Task: estimate the PET-OMat-S (machine-learned potential) result for CVMo (space group P3m1).
Answer: atomic volume 11.8 Å³/atom